At the LAK on r2SCAN geometries level, an O atom (bonded to 1 In and 2 Ga at 1.85 to 2.16 Å) in InGaZnO₄ in the amorphous state (melt-quench model no. 1, without defects) (remark: such values missed their lab check; a learned potential made the glass) shows an oxygen-17 quadrupolar coupling C_Q of 4.93 MHz.
At the RPBE//rev-vdW-DF2 level, the ring → chain transition of a C6 cluster adsorbed on the silicon-terminated (111) face of CoSi₂ (chain-C6: a chain of bare carbon atoms, ring-C6: a ring of bare carbon atoms) shows a forward activation barrier from the adsorbed reactant of 0.55 eV.
At the r2SCAN+rVV10 level, perovskite SrTiO₃:La,Al (6 La_Sr + 6 Al_Ti per 8 f.u.) (one quasi-random cell, stress-free, space group Ama2) (remark: not checked against measurements) shows an effective coordination number (ECN) of lanthanum of 11.1, a maximum La displacement from the ideal position of 0.11 Å, a mean bond distance around Al of 1.908 Å, a length of the shortest bond to any aluminum atom of 1.894 Å, an effective coordination number (ECN) of aluminum of 6 and a maximum Al displacement from the ideal position of 0.02 Å.
According to RPBE, a Re-on-Ta substitution in θ-TaN (P-6m2) (remark: not checked against measurements) has a minimum principal component of the elastic dipole tensor (positive = expansive) of -6.1 eV, an intermediate principal elastic dipole component (sign convention: positive = expansive) of -3.8 eV and an elastic dipole tensor, max. principal value (> 0 for expansion) of -3.8 eV.
At the ωB97M-V//ωB97X-D3(BJ) level, gaseous TaCl5(AsH3) (name: (arsine)pentachlorotantalum) shows a Cl 3p AO contribution to the ionized MO (vertical ionization) of 53 %, an As 4p AO contribution to the ionized MO (vertical ionization) of 30 %, an As 4s AO contribution to the ionized MO (vertical ionization) of 7 %, a H 1s AO contribution to the ionized MO (vertical ionization) of 6 % and an rms radius of the hole orbital for vertical ionization of 2.5 Å.
According to r2SCAN+rVV10, a free-standing Hf₀.₅Zr₀.₅O₂ slab (parent phase: tetragonal P42/nmc, orientation: (001), cation layers: 6) (Miller indices referred to a 3.6 × 3.6 × 5.2 Å cell, alternating Hf and Zr planes, 2 HCl adsorbed per 26 Å² cell on each surface) (remark: not checked against measurements; sensitive to the arrangement of H; the k-mesh can miss a band edge) has an average bulk-based EA of the two surfaces of 4.41 eV.
According to DFT (r2SCAN), an O atom (bonded to 1 In and 3 Zn; 3.27 Å from the defect) at an O vacancy (charge 0; the missing O was bonded to 2 In and 2 Zn; nearest metals Zn at 1.6 Å, In at 2.0 Å, Zn at 2.2 Å, In at 2.6 Å and Zn at 2.7 Å) in In-Zn-O in the amorphous phase (In:Zn at. ratio 1:3) (remark: not checked against measurements; a learned potential made the glass; it may ionize in a larger cell; with the core hole its sign may differ) has an initial-state O 1s core-level binding energy shift relative to the O average in the defect-free film of -0.16 eV and an initial-state oxygen 1s core-electron binding energy minus that of the same atom without the defect of -0.08 eV.
According to HSE06-D3(BJ)//r2SCAN+rVV10, tricarbonyl(trimethylenemethane)ruthenium adsorbed on a full inhibitor layer of (tert-butyl)(dimethylamino)dimethylsilane (bound by SiMe2(tBu)(NMe2) + H* → SiC6H15* + C2H7N; 2.1 per nm²), less one molecule per cell, on amorphous SiO₂ with 4.1×10¹⁴ OH/cm² (supercell area of 1.45 nm²) (remark: not checked against measurements; one patch of a glass that a learned potential made; the slab has a lower form) has an energy of molecular adsorption, with negative values meaning bound of -0.69 eV.
At the ωB97X-D3(BJ) level, gaseous Pd(CO)2⁺ (doublet, cation of: dicarbonylpalladium) shows a r(Pd-C) (center to ligand) of 2.047 Å and a C–Pd–C angle of 180 deg.
According to r2SCAN+rVV10//rev-vdW-DF2, the surface reaction CH₃CH_ads → CH₃C_ads + H_ads on CoAl(110), Al/Co termination (remark: not checked against measurements; the slab's lower magnetic state isn't used) has a reaction energy with each species adsorbed separately of -0.79 eV.
At the r2SCAN+rVV10 level, the reaction SiH2* → Si* + H2(g) (elimination from an adsorbed fragment; the group's H leaves with one of its own H atoms) bridging the two atoms of one dimer (Si and Si) on otherwise H-covered Si(001)-2×1 (2.36 nm² cell) (remark: not checked against measurements; a higher saddle may lie on the way) shows an activation barrier of 1.91 eV and a reverse activation barrier with an intermediate as starting state of 1.19 eV.
According to DFT (PBEsol), wurtzite-structure AlN with 8.33% of its cation sites occupied by La ((0001)-oriented film at -2% biaxial strain, single Al₄₄La₄N₄₈ special quasirandom structure, monodomain) (remark: not checked against measurements) has a C11 of 337 GPa, a C12 of 157 GPa, a C13 of 114 GPa, a C33 of 351 GPa and a C44 of 81 GPa.
According to rev-vdW-DF2, the decomposition of surface-bound H₂O to surface-bound OH and H on Mo(110) with 2.7 coadsorbed CH₂CHCH₂ per nm² (A = 1.12 nm²) (remark: this method missed its lab check on clean surfaces' barriers) has a forward activation barrier from the adsorbed reactant of 0.33 eV, a reverse activation energy relative to the separately adsorbed products of 1.72 eV and a TS energy shift, covered minus clean surface, gas-referenced of 0.10 eV.
At the hybrid DFT (HSE06) level, an N dangling bond (backed by two Si) near the interface of Si3N4 on the polar faces of Al0.25Ga0.75N (3.3 Å into the amorphous Si3N4 from interface 1, the metal face, (0001), of Al0.25Ga0.75N against Si3N4, Fermi level at the VBM of Al0.25Ga0.75N, against H2 molecules) (remark: one site in one model; the defect moves or rebonds away from this site; not checked against measurements) shows a formation energy relative to the H-passivated site (q = -1) of 3.43 eV.
At the r2SCAN+rVV10 level, NF₃ adsorbed on the clean Ti(0001) surface (intact molecule, surface coverage 0.84 nm^-2) (remark: the slab's magnetism is unchecked; the slab's magnetism is probably much exaggerated; at best metastable, as a reacted form is lower in r2SCAN+rVV10) shows a shortest bond from adsorbate N to surface Ti of 2.43 Å and a largest Δr(F–N) upon adsorption of 0.007 Å.
According to RPBE//rev-vdW-DF2, the transfer of SiI from adsorbed cyclo[C(CH₂CH₃)(SiI)CHCHCHCH] to the Si-terminated (111) face of NiSi₂ to leave an adsorbed EtCp ligand has a forward activation barrier from the adsorbed reactant of 0.50 eV.
At the r2SCAN with HSE06 band edges level, a C-on-O substitution in bixbyite In₂O₃ (Ia-3) (remark: a further charge may be stable) shows a maximum stable charge state, q_max of 4 e and a lowest stable charge state of 3 e.
At the r2SCAN+rVV10 level, clean InP(110) with adsorbed Mo(CO)₆ (intact molecule, surface coverage 0.68 nm^-2) (remark: this method missed its lab check) shows an adsorption energy (negative if bound) of -0.64 eV.
According to DFT (r2SCAN), a Zn atom (bonded to 3 O; to 4 O without the defect; 1.65 Å from the defect) at an O vacancy (charge 0; the missing O was bonded to 2 In and 2 Zn; nearest metals Zn at 1.7 Å, In at 1.8 Å, In at 2.5 Å, Zn at 2.6 Å and Zn at 3.5 Å) in amorphous mixed oxide of indium, gallium and zinc in the atomic proportions 1:1:2 (remark: not checked against measurements; a learned potential made the glass; with the core hole its sign may differ) has an initial-state Zn 1s core-level binding energy shift relative to the Zn average in the defect-free film of 0.63 eV and an initial-state zinc 1s core-electron binding energy minus that of the same atom without the defect of 0.38 eV.
At the transition-state theory on ωB97M-V//r2SCAN+rVV10 level, the reaction [C4H8O]* + Mo(CO)6 → [C4H8O]Mo(CO)5* + CO at a full inhibitor layer of butanal (bound by butanal → C4H8O*; 0.9 per nm²) on amorphous Si3N4 with 4.3 NH2 and 4.3 NH per nm² (1.16 nm² cell, gas at 10 Pa) (remark: not checked against measurements; a higher saddle may lie on the way; from a constrained structure, not a true saddle; its edge-sharing tetrahedra may be unusually reactive; one patch of a glass that a learned potential made; the separated products may be too high; the slab has a lower form; with estimated vibrations) shows a log10 of net reaction events per site per second at 150 °C, disregarding competing reactions of -24.5, a log10 of net reaction events per site per second at 250 °C, disregarding competing reactions of -19.9 and a log10 of net reaction events per site per second at 350 °C, disregarding competing reactions of -16.7.
According to LC-ωPBE-D3(BJ)/SMD//B3LYP-D4, hydrolytic cleavage of the scandium–oxygen bond of the Sc₂O₃ model compound Sc(OH)₂(H₂O)-OSc(OH)₂(H₂O) by H₃O⁺ in aqueous acid (hydrolysis in 1 M etchant with 3 extra explicit solvent waters) (remark: this method missed its lab check; the metal has fewer neighbors than in many solids, so may react far more easily than its film; the metal may hold too few waters; ωB97M-V's barriers on metals are below measured ones; forms with a further bridge, which can be much lower, were left out) has a maximum Gibbs energy rise from the reactants or any minimum to a later transition state at 25 °C of 60.7 kJ/mol and a log10 of the per-bond transition state theory rate in s⁻¹ at 25 °C in 1 M etchant of 2.2.
According to rev-vdW-DF2, the next NH adsorbed on the (111) face of iridium with an existing adlayer of 5.8 NH/nm² (A = 1.03 nm²) has a shortest N–Ir bond length between adsorbate and surface of 2.02 Å and a d(N–H) in the adsorbate of 1.02 Å.
At the ωB97M(2)//PBE0-D3(BJ) level, the gas-phase reaction La(dmap)3 → La(dmap)2 + dmap (dmap: 1-dimethylamino-2-propoxo) (remark: not checked against measurements; the functionals disagree widely) shows a DH_298 (bond dissociation enthalpy) of 518.2 kJ/mol.
According to optB88-vdW//rev-vdW-DF2, CO₂ on O-precovered Ru(10-15) (8.9 O/nm²) (A = 1.35 nm²) (remark: the same calculation in rev-vdW-DF2 missed its lab check on clean surfaces; the search may have missed a lower arrangement of the layer; it binds differently on the clean surface) has an E_ads − E_ads(clean surface), positive if weaker of 0.71 eV.
At the RPBE ΔSCF on r2SCAN+rVV10 geometries level, an N atom (bonded to N, and to Si and Ni of the surface) of intact adsorbed N2O on bare NiSi(010), in the setting Pnma, whose b is the shortest axis (coverage 0.89 per nm²) (remark: not checked against measurements; the thin slab distorts; the surface is metastable, as it has a lower form; at best metastable, as a reacted form is lower; a bond of the surface opens) shows a N 1s XPS BE shift (ref. N bonded to N in N₂O gas, adsorbate-free surface WF added) of -5.97 eV.
At the RPBE + a wind-force scattering model level, the hop of a host Si atom into an adjacent Si vacancy in W₅Si₃ (I4/mcm) (Si(4a) → Si(8h) jump, distance 3.79 Å, fractional displacement (0.33, -0.17, -0.25)) (remark: the same calculation in r2SCAN missed its lab check; its sign is often wrong in transition metals) shows an electron-wind coefficient K = Z*_wind ρ for current along the jump (negative for a push along the electron flow) of 97 μΩ cm.
According to ωB97X-D3(BJ), gaseous Cu(nacnac)(NH3) (name: ammine(N,N'-dimethyl-2,4-pentanediiminato)copper) has a stockholder (Hirshfeld) charge on Cu of 0.28 e, a Hirshfeld charge on the N,N'-dimethyl-2,4-pentanediiminato ligand of -0.45 e and a stockholder (Hirshfeld) charge on the ammine group of 0.17 e.
At the r2SCAN with semicore states level, an O atom (bonded to 3 In at 2.07 to 2.13 Å) in amorphous In-Ga oxide (In:Ga = 3:1) (defect-free, quenched sample 2) (remark: such values missed their lab check; a learned potential made the glass) shows an oxygen-17 quadrupolar coupling C_Q of 5.96 MHz.
At the DFT (PBEsol) level, Ag3 on S-deficient monolayer MoS₂ (freestanding, one S vacancy per 16 top S sites) (adsorbed without reacting with the surface) (remark: the same calculation in r2SCAN+rVV10 missed its lab check; the flat form isn't level) shows an energy of the heaped or upright form less the flat-lying form of -0.06 eV.
At the transition-state theory with Eckart tunneling on CCSD(T)//ωB97X-D3(BJ) level, the gas-phase abstraction Al(CH3)3 + CH3 → Al(CH2)(CH3)2 + CH4 (remark: this method's rates of abstraction were about tenfold off measurements) shows a log₁₀ of the rate coefficient in cm³ molecule⁻¹ s⁻¹ at 100 °C in the high-pressure limit of -18.4, a log₁₀ of the rate coefficient in cm³ molecule⁻¹ s⁻¹ at 200 °C in the high-pressure limit of -17.2, a log₁₀ of the rate coefficient in cm³ molecule⁻¹ s⁻¹ at 300 °C in the high-pressure limit of -16.4 and a log₁₀ of the rate coefficient in cm³ molecule⁻¹ s⁻¹ at 400 °C in the high-pressure limit of -15.8.
According to rev-vdW-DF2, the reaction cyclo[CCCHCHCHCH]* → cyclo[CCCCHCHCH]* + H* on Al-terminated RuAl(100) (remark: not checked against measurements) has a reaction energy with each species adsorbed separately of 0.65 eV.
According to binary-encounter-Bethe (BEB) theory on Hartree-Fock orbitals with an ωB97M-V threshold, gaseous GeFCl (name: chlorofluorogermylene) (remark: not checked against measurements) has a total ionisation cross section σ_ion for 100 eV electrons of 6.79 Å², a total ionisation cross section σ_ion for 200 eV electrons of 5.44 Å², a total ionisation cross section σ_ion for 500 eV electrons of 3.23 Å² and a total ionisation cross section σ_ion for 1000 eV electrons of 1.97 Å².